Simulation summary

MnPtNi2 (space group C2/m) / MACE-MPA-0 (machine-learned potential) / bulk elastic modulus 171 GPa
ordered AlAs0.5Sb0.5 (space group P-4m2) / r2SCAN / bulk elastic modulus 64 GPa
GaVO4 (space group Cmmm) / PET-MAD-S 1.6 (machine-learned potential) / bulk elastic modulus 205 GPa
Nb2PbBaO6 (space group Fm-3m) / PBEsol / bulk elastic modulus 192 GPa